Simulation summary

crystal & system & theory & remark & nuclear quadrupole coupling constant C_Q of ⁷¹Ga [MHz] & asymmetry η_Q of the quadrupole coupling tensor \\
\hline
a-InGaZnO4 model prepared by cooling at 3 K/ps & Ga atom (bonded to 4 O; 3.54 Å from the defect) at an O vacancy (charge 0; the missing O was bonded to 3 In; nearest metals In at 1.7 Å, In at 2.1 Å, In at 2.4 Å, Ga at 2.9 Å and Ga at 3.5 Å) & DFT (r2SCAN) & such values missed their lab check; a learned potential made the glass; the sign means little, as η is near 1 & 22.0 & 0.96 \\